Simulation summary

With r²SCAN+rVV10, we obtain for a surface Al atom (bonded to 3 N, and to S of the adsorbate; 1.8 Å below the adsorbate-free surface's top heavy atom) beside intact adsorbed EtSH on F/AlN(0001) at θ = 0.75 F per surface Al (adsorbate coverage of 1.00 per nm²) (remark: the slab has an unscreened polarization field; a bond of the surface opens) a shortest Al–N bond length of 1.87 angstrom, an Al-N bond length (max) of 1.89 angstrom and a surface–adsorbate Al–S bond length of 2.39 angstrom.